Calculated properties

crystal	space group	measured	theory	result
Zr<sub>10</sub>Sn<sub>5</sub>Bi<sub>3</sub>	P-62m, no. 189	-	r²SCAN+rVV10	calculated density 8.74 g cm⁻³; energy relative to competing phases -11 meV per atom; cohesive energy 5.35 eV per atom; Fermi-level density of states 0.35 per eV per atom
anhydrite (calcium sulfate)	Cmcm, no. 63	density = 2.96 g/cm³ (orthorhombic, 298 K), cohesive energy = 2887.8 kJ/mol (298.15 K, enthalpy of atomisation at 298 K)	r²SCAN	calculated density 2.97 g cm⁻³; energy relative to competing phases -255 meV per atom; cohesive energy 5.13 eV per atom
Mg<sub>2</sub>O(SO<sub>4</sub>)	C2/m, no. 12	-	r²SCAN+rVV10	calculated density 2.69 g cm⁻³; energy relative to competing phases 65 meV per atom; cohesive energy 4.94 eV per atom
rock salt gadolinium bismuthide	-	-	r²SCAN	calculated density 9.36 g cm⁻³; energy relative to competing phases -208 meV per atom; cohesive energy 4.24 eV per atom; Fermi-level density of states 0.11 per eV per atom
Fe13Ir3	P4/mmm	-	r²SCAN	calculated density 10.85 g cm⁻³; energy relative to competing phases -3 meV per atom; cohesive energy 5.26 eV per atom; Fermi-level density of states 0.42 per eV per atom
La<sub>6</sub>CoPd<sub>2</sub>	P-62m, no. 189	-	r²SCAN	calculated density 7.38 g cm⁻³; energy relative to competing phases 104 meV per atom; cohesive energy 4.37 eV per atom; Fermi-level density of states 0.91 per eV per atom
Ca<sub>2</sub>Ag<sub>7</sub>	Cmcm, no. 63	-	r²SCAN	calculated density 7.53 g cm⁻³; energy relative to competing phases -23 meV per atom; cohesive energy 2.91 eV per atom; Fermi-level density of states 0.34 per eV per atom
HoCuTeS	P3m1, no. 156	-	r²SCAN+rVV10	calculated density 6.76 g cm⁻³; energy relative to competing phases 64 meV per atom
Nb<sub>3</sub>Al (triniobium aluminide)	Cmcm, no. 63	Nb3Al (A15, Pm-3n): density = 7.3 g/cm³	r²SCAN	calculated density 7.27 g cm⁻³; energy relative to competing phases 31 meV per atom; cohesive energy 5.94 eV per atom; Fermi-level density of states 0.48 per eV per atom
SrAg<sub>4</sub>Ga<sub>2</sub>	Cmmm, no. 65	-	r²SCAN+rVV10	calculated density 7.75 g cm⁻³; energy relative to competing phases 27 meV per atom; cohesive energy 3.19 eV per atom; Fermi-level density of states 0.38 per eV per atom
YTe<sub>2</sub>	C2/m, no. 12	-	r²SCAN	calculated density 5.64 g cm⁻³; energy relative to competing phases 58 meV per atom; cohesive energy 4.25 eV per atom
BaAgPb<sub>4</sub>	Cmcm, no. 63	-	r²SCAN+rVV10	calculated density 9.81 g cm⁻³; cohesive energy 3.25 eV per atom; Fermi-level density of states 0.44 per eV per atom